Computed values

crystal; symmetry; method; result
GeHgSe4Sr; Ama2, orthorhombic; r2SCAN+rVV10; "pressure derivative of the band gap -62.5 meV/GPa; calculated band gap volume deformation potential 2.21 eV; calculated dE_g^dir/d ln V 2.21 eV; B 35.4 GPa"
La2CoCuZn; P21/m; r2SCAN; "mean net atomic charge of La from Bader analysis 1.11 e; mean net atomic charge of Co from Bader analysis -1.01 e; mean net atomic charge of Cu from Bader analysis -0.92 e; mean net atomic charge of Zn from Bader analysis -0.29 e"